Q: What does LAK on r2SCAN geometries give for an O atom (bonded to 1 In, 2 Ga and 1 Zn at 1.86 to 2.56 Å) in amorphous InGaZnO4 (cooled at 3 K/ps) (defect-free, quenched sample 3) (remark: such values missed their lab check; a learned potential made the glass)?
A: The quadrupole coupling C_Q of ¹⁷O is -3.02 MHz.

Q: What does r2SCAN on r2SCAN+rVV10 geometries give for a surface Si atom (bonded to O and 2 C, and to O of the adsorbate; 1.3 Å below the adsorbate-free surface's top heavy atom) beside reacted acetone (turned into C4H9O (with CH3 from the slab, on Si)) on α-cristobalite SiO2(101) with 2.4 OSiMe3 and 2.4 OH per nm² (coverage 0.61 per nm²) (remark: one of several forms of this termination; other products may be lower)?
A: The Bader charge of Si (ground state) is 3.01 e and the Bader charge of Si (with the core hole, counting its charge) is 2.60 e.